When an O atom (bonded to 3 In and 1 Zn; 3.85 Å from the defect) at interstitial H (charge -1; as a hydroxyl; nearest metals Ga at 2.3 Å, Zn at 2.6 Å, Ga at 2.7 Å, Ga at 3.0 Å and In at 3.6 Å) in a-InGaZnO4 (low density, 5.24 g/cc) is calculated with DFT-r2SCAN (remark: not checked against measurements; a learned potential made the glass; metals trap two of the electrons, and in HSE06 such forms are almost never as stable as charge +1; without the cell's charged background, about 0.2 eV higher per unit of positive charge; with the core hole its sign may differ), the ΔEB(O 1s, initial state) with respect to the pristine-film O average is 0.10 eV and the initial-state chemical shift of the O 1s XPS binding energy from the same atom's defect-free value is 0.16 eV.